Calculations on a bilayer of α-In2Se3-type Al2Te3 (fourfold side up) on α-In2Se3-type Al2Te3 (fourfold side down) midway between AbBcA BaCcB and AbBcA CbAaC stacking (site order: bottom to top, uppercase = anion) with rev-vdW-DF2 (remark: not checked against measurements; sensitive to the choice of valence shells) yield a stacking energy with respect to AbBcA BaCcB of 22.01 meV per unit cell and a d$_{int}$ (distance between the layers' facing atomic planes) of 3.520 Å.
With rev-vdW-DF2, we obtain for a bilayer of α-In2Se3-type In2S3 (fourfold side up) on α-In2Se3-type In2S3 (fourfold side down) midway between AbBcA BaCcB and AbBcA CbAaC stacking (biaxial strain of +2%, stacking sequence read from the bottom up, capital letters denote anions) (remark: not checked against measurements) a stacking energy with respect to AbBcA BaCcB of 25.99 meV per unit cell and a d$_{int}$ (distance between the layers' facing atomic planes) of 2.999 Å.